According to RPBE+D3, a free-standing 2D crystal of ZnSnBr6 has an electron affinity of 5.04 eV. At the LAK level, a sheet of AgInI2 (-0.8% uniaxial strain along a shortest lattice vector) shows an electron affinity of 3.18 eV. At the r²SCAN level, a free-standing 2D crystal of CoCl2 shows an electron affinity of 5.40 eV. According to PBEsol, a free-standing 2D crystal of GeSe (+1.5% biaxial strain in its plane) has an electron affinity of 3.53 eV. According to HSE06@PBE, a free-standing 2D crystal of WTe2 (+3% uniaxial strain along a shortest lattice vector) has an electron affinity of 3.33 eV. According to LDA, a sheet of GeInSbSe4 (on the lattice of GeBiSbSe4) (remark: doubtful) has an electron affinity of 5.50 eV. At the PBEsol level, a free-standing 2D crystal of Sb2S3 (-0.5% biaxial strain in its plane) shows an electron affinity of 5.09 eV. According to PBE, a free-standing 2D crystal of Mo2SSe3 (+1.5% uniaxial strain along a shortest lattice vector) (remark: doubtful) has an electron affinity of 3.90 eV. At the HSE06 level, a free-standing 2D crystal of In2TeSe shows an electron affinity of 3.54 eV. According to WC, a free-standing 2D crystal of SnO has an electron affinity of 2.49 eV. According to revPBE+D3, a free-standing 2D crystal of BiInSe2Te (-0.5% biaxial strain in its plane) (remark: doubtful) has an electron affinity of 4.73 eV. According to PBE, a free-standing 2D crystal of GeTe has an electron affinity of 3.24 eV. At the LDA level, a free-standing 2D crystal of Bi5SbTe9 (-0.5% biaxial strain in its plane) shows an electron affinity of 4.59 eV. According to PBE0@PBE, a free-standing 2D crystal of PbS has an electron affinity of 2.30 eV. According to r²SCAN, a sheet of Bi2GaSbTe6 (remark: doubtful) has an electron affinity of 4.77 eV. At the HSE06 level, a free-standing 2D crystal of CdHgI4 shows an electron affinity of 4.72 eV. At the rSCAN level, a free-standing 2D crystal of Bi2S3 (+2.4% biaxial strain in its plane) shows an electron affinity of 5.63 eV. At the r²SCAN level, a sheet of In2SeS shows an electron affinity of 4.32 eV. According to HSE06, a free-standing 2D crystal of Bi2Te3 has an electron affinity of 4.26 eV. According to PBEsol, a sheet of WSe2 (+0.5% biaxial strain in its plane) has an electron affinity of 3.54 eV. At the HSE06 level, a sheet of PtSeTe (remark: doubtful) shows an electron affinity of 4.52 eV. According to PBE, a sheet of BiAsSe2Te (+2% biaxial strain in its plane) (remark: doubtful) has an electron affinity of 5.22 eV. According to LDA, a free-standing 2D crystal of HgBr2 has an electron affinity of 4.92 eV. According to PBEsol, a free-standing 2D crystal of BiSbSeTe2 (remark: doubtful) has an electron affinity of 4.45 eV.